First-principles data

With r2SCAN with HSE06 band edges, we obtain for interstitial Li in hexagonal Li3P (P63/mmc) a transition level above valence band (+1/0) of 1.27 eV and a transition level below conduction band (+1/0) of 0.04 eV.
With DFT (r2SCAN), we obtain for the (0001) surface plane of Sc2ZrO (P63/mmc) (terminated by half a layer of O over Sc) an outer atoms move out from slab middle (O) of -0.32 Å.
With r2SCAN+rVV10, we obtain for UH2Br (R-3m) a net magnetic moment of 0.00 μB/atom.
With hybrid DFT (HSE06), we obtain for the (10-11) surface of Sr3ZnPtO6 (R-3c) (ending in O over SrZn, from the bulk band edges) an electron affinity of 0.52 eV.
With hybrid DFT (HSE06), we obtain for the (100) surface of C8H8BF2LiN2O4 (P21/m) (ending in F (out of C2F) over B, O2F, 2 C, 2 H, 2 O, 2 H, 2 H, 2 C, Li, 2 C (out of C2F) and C2H2, from the bulk band edges) an electron affinity of 3.77 eV.
With hybrid DFT (HSE06), we obtain for the (100) surface of FeSi64 (P-43m) (ending in 8 Si over 8 Si, 8 Si, 8 Si, 8 Si, 8 Si and FeSi8, from the bulk band edges) an ionization energy of 5.13 eV.
Calculations on F on O's site in Ra2In2O5 (Ima2) (site 8c at 0.01 0.75 0.25) with r2SCAN with HSE06 band edges yield a transition level above valence band (+1/0) of 1.87 eV and a transition level below conduction band (+1/0) of 0.01 eV.
With DFT (r2SCAN), we obtain for the (100) surface plane of cubic Na3PSe4 (I-43m) (terminated by 2 Se over Na3P) an outer atoms move out from slab middle (Se) of 0.10 Å.
Calculations on a N(S) center in CuGa2AsS2 (I-4m2) (under the most favorable growth conditions for the defect) with r2SCAN with HSE06 band edges (remark: further charges may be stable) yield a formation energy with Fermi level in mid gap of 2.27 eV.
Calculations on the (001) surface plane of Be2SnGeP4 (I-4) (terminated by half a layer of P over BeSn, from the bulk band edges) with hybrid DFT (HSE06) yield an electron affinity of 3.13 eV.
Calculations on a Ni(V) center in SrVO2(SeO3)F (Pbca) with hybrid DFT (HSE06) yield a transition level above valence band (+2/+1) of 0.42 eV, a transition level below conduction band (+2/+1) of 4.07 eV, a transition level above valence band (+1/0) of 1.52 eV, a transition level below conduction band (+1/0) of 2.96 eV, a transition level above valence band (0/-2) of 3.12 eV and a transition level below conduction band (0/-2) of 1.37 eV.
Calculations on Se vacancy in GaSe (C2/m) (site 4i at 0.34 0 0.94, in the growth that favours it most) with r2SCAN+rVV10 with HSE06 band edges (remark: further charges may be stable) yield a formation energy with Fermi level in mid gap of 1.60 eV.
Calculations on the (001) surface plane of V2P4S13 (P-1) (terminated by P over S and 2 S, from the bulk band edges) with hybrid DFT (HSE06) yield an ionization energy of 6.59 eV.
Calculations on the (Si(Al)–Si(Al)) defect complex in rhombohedral LaAlO3 with hybrid DFT (HSE06) yield a binding energy (positive if they attract) (Si_Al(+1) + Si_Al(+1) → Si_Al–Si_Al(+2)) of -0.23 eV.
With DFT (r2SCAN), we obtain for a self-trapped electron in Ag7PS6 (P213) (remark: no self-trapped carrier was found) a trapping energy of 0.00 eV.
Calculations on the (100) surface of HgZnTe2 (Pmc21) (ending in ZnTe over HgTe and, on the other side, ending in HgTe over ZnTe) with r2SCAN+rVV10 yield a mean surface energy of 0.29 J/m² and a mean tensile surface stress averaged over directions of 0.3 N/m.
With r2SCAN+U, we obtain for the (001) surface plane of Co2(TeO3)F2 (Pnma) (terminated by Te over 2 O (out of O2F2), 2 F (out of O2F2), O and 2 Co) a tensile surface stress averaged over directions of 0.7 N/m.
Calculations on the (110) surface plane of Sr3LaP3 (P213) (terminated by P over Sr2P) with r2SCAN+rVV10 yield a surface energy of 1.08 J/m2.
With r2SCAN with HSE06 band edges, we obtain for a Ge(La) center in La3CuGeS7 (P63) (under the most favorable growth conditions for the defect) a formation energy with Fermi level in mid gap of 1.00 eV.
With DFT (r2SCAN), we obtain for an isolated Zn solute atom in ScNbB4 (Immm) (remark: it replaces Sc) a heat of solution at saturation of 1.23 eV and a change of volume of -1.9 Å³ per solute atom.
With r2SCAN+rVV10, we obtain for a neutral P vacancy in BaCd2P2 (P-3m1) (P-rich) a formation energy of 2.91 eV.
With DFT (r2SCAN), we obtain for the (100) surface of Sr2GaSbO6 (Fm-3m) (ending in GaSbO4 over Sr2O2, from the bulk band edges) an ionization energy of 6.10 eV.
With hybrid DFT (HSE06), we obtain for the (001) surface plane of chalcopyrite MgSiP2 (I-42d) (terminated by half a layer of P over MgSi, from the bulk band edges) an electron affinity of 4.15 eV.
With DFT (r2SCAN), we obtain for the (20-1) surface plane of monoclinic BaBiO3 (C2/m) (terminated by half a layer of Bi over O) a surface energy of 0.82 J/m2.